With r2SCAN+rVV10, we obtain for a surface N atom (bonded to 2 H and Si, and to Si of the adsorbate; level with the adsorbate-free surface's top heavy atom) beside intact adsorbed SiCl4 on Si(100)-(2×1) with every dimer capped by one NH2 and one H, the NH2 groups aligned on one side of the row (adsorbed at an areal density of 0.85/nm²) a shortest N-H bond distance of 1.02 angstrom, a maximum N–H bond length of 1.03 angstrom, a nitrogen–silicon bond length of 1.86 angstrom and a surface–adsorbate N–Si bond length of 1.99 angstrom.